With the Bethe-Salpeter equation (on r²SCAN's bands), we obtain for Na10CaPdSc4In2O16 in P-1 a binding energy of the lowest singlet exciton by the Bethe-Salpeter equation of 2.559 eV, a height of the lowest singlet exciton above the lowest triplet of 444.1 meV, a best-polarised oscillator strength of the first bright exciton of 0.7 per nm³, a total oscillator strength of the first bright exciton of 0.24 per nm³, a separation of the lowest singlet from the first that isn't dark of 1610 meV and a height of the first bright exciton above the lowest singlet of 2329 meV. Calculations on Hg5S4O14 in C2 with the Bethe-Salpeter equation (on r²SCAN's bands) yield a binding energy of the lowest singlet exciton by the Bethe-Salpeter equation of 0.542 eV, a height of the lowest singlet exciton above the lowest triplet of 417.0 meV, a best-polarised oscillator strength of the first bright exciton of 7.0 per nm³, a total oscillator strength of the first bright exciton of 2.32 per nm³, a separation of the lowest singlet from the first that isn't dark of 0.000 meV and a height of the first bright exciton above the lowest singlet of 0.000 meV. Calculations on TeO2 in Cmc21 with the Bethe-Salpeter equation (on r²SCAN's bands) yield a binding energy of the lowest singlet exciton by the Bethe-Salpeter equation of 0.255 eV, a height of the first bright exciton above the lowest singlet of 0.000 meV, a separation of the lowest singlet from the first that isn't dark of 0.000 meV, a total oscillator strength of the first bright exciton of 0.57 per nm³ and a best-polarised oscillator strength of the first bright exciton of 1.7 per nm³. With the Bethe-Salpeter equation (on r²SCAN's bands), we obtain for CaB2O4(I) a binding energy of the lowest singlet exciton by the Bethe-Salpeter equation of 1.302 eV, a height of the first bright exciton above the lowest singlet of 483 meV, a separation of the lowest singlet from the first that isn't dark of 0.000 meV, a total oscillator strength of the first bright exciton of 1.15 per nm³, a best-polarised oscillator strength of the first bright exciton of 3.5 per nm³ and a height of the lowest singlet exciton above the lowest triplet of 171.8 meV. With the Bethe-Salpeter equation (on r²SCAN's bands), we obtain for Na2N2O3 in P-1 (gap: G0W0) a binding energy of the lowest singlet exciton by the Bethe-Salpeter equation of 2.316 eV, a separation of the lowest singlet from the first that isn't dark of 0.000 meV and a height of the lowest singlet exciton above the lowest triplet of 1860.7 meV. With the Bethe-Salpeter equation (on r²SCAN's bands), we obtain for PbSiF6 in P-1 a binding energy of the lowest singlet exciton by the Bethe-Salpeter equation of 1.444 eV, a height of the lowest singlet exciton above the lowest triplet of 1041.6 meV, a best-polarised oscillator strength of the first bright exciton of 20.2 per nm³, a total oscillator strength of the first bright exciton of 6.73 per nm³, a separation of the lowest singlet from the first that isn't dark of 91 meV and a height of the first bright exciton above the lowest singlet of 91 meV. Calculations on KAcS2 in R-3m with the Bethe-Salpeter equation (on r²SCAN's bands) yield a binding energy of the lowest singlet exciton by the Bethe-Salpeter equation of 0.503 eV, a height of the first bright exciton above the lowest singlet of 70 meV, a separation of the lowest singlet from the first that isn't dark of 70 meV, a total oscillator strength of the first bright exciton of 3.80 per nm³, a best-polarised oscillator strength of the first bright exciton of 5.7 per nm³ and a height of the lowest singlet exciton above the lowest triplet of 135.1 meV. Calculations on TeSeO4 in Pbam with the Bethe-Salpeter equation (on r²SCAN's bands) yield a binding energy of the lowest singlet exciton by the Bethe-Salpeter equation of 0.501 eV, a height of the first bright exciton above the lowest singlet of 0.000 meV, a separation of the lowest singlet from the first that isn't dark of 0.000 meV, a total oscillator strength of the first bright exciton of 1.42 per nm³, a best-polarised oscillator strength of the first bright exciton of 4.3 per nm³ and a height of the lowest singlet exciton above the lowest triplet of 395.2 meV. Calculations on BaScInWO6 in F-43m with the Bethe-Salpeter equation (on r²SCAN's bands) yield a binding energy of the lowest singlet exciton by the Bethe-Salpeter equation of 0.292 eV, a height of the lowest singlet exciton above the lowest triplet of 112.6 meV, a best-polarised oscillator strength of the first bright exciton of 0.4 per nm³, a total oscillator strength of the first bright exciton of 0.43 per nm³, a separation of the lowest singlet from the first that isn't dark of 136 meV and a separation of the first bright exciton from the lowest singlet of 136 meV. With the Bethe-Salpeter equation (on r²SCAN's bands), we obtain for NaMgScTeSe2 in R3m (gap: G0W0) a binding energy of the lowest singlet exciton by the Bethe-Salpeter equation of 0.286 eV, a separation of the first bright exciton from the lowest singlet of 22 meV, a separation of the lowest singlet from the first that isn't dark of 22 meV, a total oscillator strength of the first bright exciton of 1.72 per nm³, a best-polarised oscillator strength of the first bright exciton of 2.6 per nm³ and a height of the lowest singlet exciton above the lowest triplet of 17.9 meV. Calculations on VO2F in Pmmn with the Bethe-Salpeter equation (on r²SCAN's bands) yield a binding energy of the lowest singlet exciton by the Bethe-Salpeter equation of 1.136 eV, a height of the first bright exciton above the lowest singlet of 237 meV, a separation of the lowest singlet from the first that isn't dark of 1 meV, a total oscillator strength of the first bright exciton of 3.67 per nm³, a best-polarised oscillator strength of the first bright exciton of 11.0 per nm³ and a height of the lowest singlet exciton above the lowest triplet of 84.2 meV. Calculations on Li6NiSc2O7 in P-1 with the Bethe-Salpeter equation (on r²SCAN's bands) yield a binding energy of the lowest singlet exciton by the Bethe-Salpeter equation of 2.334 eV, a height of the lowest singlet exciton above the lowest triplet of 961.2 meV, a best-polarised oscillator strength of the first bright exciton of 0.6 per nm³, a total oscillator strength of the first bright exciton of 0.19 per nm³, a separation of the lowest singlet from the first that isn't dark of 1726 meV and a height of the first bright exciton above the lowest singlet of 2225 meV.